Computed values

Q: What does OFR2 give for Pd₂Au [C2/c, #15]?
A: The density of states N(E) averaged over approximately EF ± 0.2 eV is 1.758 states/eV per atom.

Q: What does GGA-PBEsol give for Ti₆MnP₂ [P6̄2m, #189]?
A: The density of states N(E) averaged over approximately EF ± 0.2 eV is 1.137 states/eV per atom, the Voigt–Reuss–Hill shear modulus is 73.43 GPa, the VRH-averaged elastic modulus E is 191.2 GPa, the elastic tensor component C11 is 263.7 GPa, the elastic tensor component C12 is 122.9 GPa and the elastic tensor component C13 is 117.7 GPa.

Q: What does r2SCAN-L give for NaZrS₂ [R3̄m, #166]?
A: The density of states N(E) averaged over approximately EF ± 0.2 eV is 0.435 states/eV per atom and the average electron speed at the Fermi level is 4.693 10⁵ m/s.

Task: estimate the GGA-PBEsol result for MgAu2Bi [P4/mmm].
Answer: density of states N(E) averaged over approximately EF ± 0.2 eV 0.313 states/eV per atom and average electron speed at the Fermi level 9.220 10⁵ m/s

Q: What does GGA-PBEsol give for the (010) V₂TiMoO₈ surface [Cmm2, #35] (9.9 Å thin film)?
A: The density of states N(E) averaged over approximately EF ± 0.2 eV is 0.460 states/eV per atom, the spin polarization near the Fermi level is 60.54 % and the largest local magnetic moment (spin contribution) is 1.220 μB.

Task: estimate the BEEF-vdW result for the (101) Pt₂Ni₃Al₅ surface [P4/mmm, #123] (5.8 Å thin film) (remark: doubtful).
Answer: density of states N(E) averaged over approximately EF ± 0.2 eV 0.535 states/eV per atom

Q: What does r2SCAN meta-GGA give for the (101̄1) Mg₆Pt₂Ag surface [P3̄m1, #164] (14.4 Å thin film)?
A: The density of states N(E) averaged over approximately EF ± 0.2 eV is 0.400 states/eV per atom.

Task: estimate the GGA-PBEsol result for a film, in (101) orientation, of Sc₅Pd₄Al (thickness ≈ 10 Å, indexed as {510} in the underlying cubic cell, Rh substituted for the outermost Pd).
Answer: density of states N(E) averaged over approximately EF ± 0.2 eV 0.803 states/eV per atom

Q: What does GGA-PBEsol give for the (110) ScZrZn₂ surface [P4/mmm, #123] (11.5 Å thin film)?
A: The density of states N(E) averaged over approximately EF ± 0.2 eV is 0.857 states/eV per atom.

Q: What does r2SCAN meta-GGA give for Hf₂NiSi₂ [C2/m, #12]?
A: The density of states N(E) averaged over approximately EF ± 0.2 eV is 0.509 states/eV per atom.

Task: estimate the mBEEF result for the (101) surface of Ba4CuZn [P4/mmm] (11.5 Å film).
Answer: density of states N(E) averaged over approximately EF ± 0.2 eV 0.997 states/eV per atom

Task: estimate the r2SCAN meta-GGA result for the (100) surface of ScZr2In3 [Cmmm] (8.8 Å film).
Answer: density of states N(E) averaged over approximately EF ± 0.2 eV 0.848 states/eV per atom

Q: What does r2SCAN meta-GGA give for Y₂FeC₂ [C2/m, #12]?
A: The density of states N(E) averaged over approximately EF ± 0.2 eV is 0.444 states/eV per atom, the spin polarization near the Fermi level is -35.56 % and the largest local magnetic moment (spin contribution) is 1.900 μB.

Task: estimate the rev-vdW-DF2 result for SrMgPd₄Sn₂ [R3̄m, #166].
Answer: density of states N(E) averaged over approximately EF ± 0.2 eV 0.440 states/eV per atom

Task: estimate the r2SCAN meta-GGA result for the (110) surface of VCr2Mn [F-43m] (8.0 Å film) (remark: doubtful: the run may have ended in a false, metastable or unconverged electronic or spin state).
Answer: density of states N(E) averaged over approximately EF ± 0.2 eV 0.682 states/eV per atom, spin polarization near the Fermi level 9.12 % and largest local magnetic moment (spin contribution) 3.679 μB

Q: What does HISS give for the (100) YScAg₄ surface [Cmmm, #65] (7.6 Å thin film)?
A: The density of states N(E) averaged over approximately EF ± 0.2 eV is 0.595 states/eV per atom.

Q: What does optB88-vdW give for the (100) Nb₈Au surface [I4/mmm, #139] (9.7 Å thin film)?
A: The density of states N(E) averaged over approximately EF ± 0.2 eV is 1.286 states/eV per atom.

Task: estimate the GGA-PBEsol result for the (100) CrPtNi₃ surface [C2/m, #12] (12.7 Å thin film).
Answer: density of states N(E) averaged over approximately EF ± 0.2 eV 1.520 states/eV per atom

Task: estimate the GGA-PBEsol result for the (001) HfPtPd₂ surface [Cmcm, #63] (9.2 Å thin film).
Answer: density of states N(E) averaged over approximately EF ± 0.2 eV 0.357 states/eV per atom

Task: estimate the optB86b-vdW result for the (101) Hf₂Rh₂Au surface [P4/mbm, #127] (10.3 Å thin film) (remark: doubtful).
Answer: density of states N(E) averaged over approximately EF ± 0.2 eV 0.640 states/eV per atom

Q: What does MVS give for DyNi₂Si₂ [I4/mmm, #139]?
A: The density of states N(E) averaged over approximately EF ± 0.2 eV is 0.690 states/eV per atom, the spin polarization near the Fermi level is -21.62 % and the largest local magnetic moment (spin contribution) is 5.068 μB.

Task: estimate the r2SCAN meta-GGA result for AuSb [R-3m].
Answer: density of states N(E) averaged over approximately EF ± 0.2 eV 0.450 states/eV per atom and average electron speed at the Fermi level 9.784 10⁵ m/s

Task: estimate the BEEF-vdW result for the (101̄0) LaCuIn surface [P6̄2m, #189] (6.4 Å thin film).
Answer: density of states N(E) averaged over approximately EF ± 0.2 eV 1.035 states/eV per atom

Q: What does rev-vdW-DF2 give for the (001) SiSn surface [Fmmm, #69] (11.0 Å layer with hydrogen surface passivation)?
A: The density of states N(E) averaged over approximately EF ± 0.2 eV is 0.031 states/eV per atom.

Q: What does TASK give for YInSn [P3m1, #156]?
A: The density of states N(E) averaged over approximately EF ± 0.2 eV is 0.097 states/eV per atom.

Task: estimate the GGA-PBEsol result for a film, in (101) orientation, of La₃Ti₂N₆ (thickness t ≈ 8 Å (ordered-cell indices), Zr substitution at the outermost Ti sites).
Answer: density of states N(E) averaged over approximately EF ± 0.2 eV 0.366 states/eV per atom

Q: What does r2SCAN+D3(BJ)+SOC give for the (110) surface of V5Sb4 [I4/m] (6.9 Å film)?
A: The density of states N(E) averaged over approximately EF ± 0.2 eV is 0.603 states/eV per atom.

Q: What does r2SCAN meta-GGA give for the (100) CoPd₂ surface [C2/m, #12] (14.5 Å thin film)?
A: The density of states N(E) averaged over approximately EF ± 0.2 eV is 0.751 states/eV per atom, the spin polarization near the Fermi level is -67.65 % and the largest local magnetic moment (spin contribution) is 2.274 μB.

Task: estimate the HSE06 hybrid DFT result for the (100) Co₂PdNi surface [I4̄m2, #119] (3.6 Å thin film) (remark: doubtful: the cells may be in different spin or electronic states, so their differences needn't come from the stated change).
Answer: density of states N(E) averaged over approximately EF ± 0.2 eV 0.229 states/eV per atom, spin polarization near the Fermi level -10.88 % and largest local magnetic moment (spin contribution) 2.324 μB

Task: estimate the HSE06 hybrid DFT result for the (112̄0) AgAl₆ surface [R3̄m, #166] (4.3 Å thin film).
Answer: density of states N(E) averaged over approximately EF ± 0.2 eV 0.329 states/eV per atom

Q: What does SCAN+rVV10 give for the (110) AuInSn surface [F4̄3m, #216] (4.7 Å thin film) (remark: doubtful)?
A: The density of states N(E) averaged over approximately EF ± 0.2 eV is 0.560 states/eV per atom.

Task: estimate the DFT-LDA result for the (110) CoAg₃Zn₄ surface [P4/mmm, #123] (10.1 Å thin film).
Answer: density of states N(E) averaged over approximately EF ± 0.2 eV 0.500 states/eV per atom